When aqueous [WO2(C2H3O2)2(OH)2]²⁻ (distorted octahedral, singlet, ligand bound by 2 carboxyl O; ligand, in any protonation state: acetate) is calculated with ωB97M-V/SMD//B3LYP-D4 with no outer waters, the lowest Wiberg bond index (WBI) among the W–carboxyl O bonds is 0.26, the max WBI(W–O_carboxyl) is 0.28, the min. Wiberg BO for W–O(oxo) is 1.57, the highest W–oxo Wiberg bond order is 1.58, the minimum W–OH Wiberg bond order is 0.70 and the maximum tungsten–hydroxide bond order (Wiberg) is 0.79.
We ran ωB97M-V/SMD//B3LYP-D4 with no outer waters on the aqueous [WO(C$_{2}$O$_{4}$)(OH)$_{2}$(H$_{2}$O)] complex (distorted octahedral, singlet, ligand bound by 2 carboxyl O; ligand, in any protonation state: oxalate) and found that its lowest Wiberg bond index (WBI) among the W–carboxyl O bonds is 0.53, its max WBI(W–O_carboxyl) is 0.55, its W–oxo bond order (Wiberg) is 1.88, its minimum W–OH Wiberg bond order is 0.96, its maximum tungsten–hydroxide bond order (Wiberg) is 0.97 and its W–OH2 Wiberg bond index is 0.20.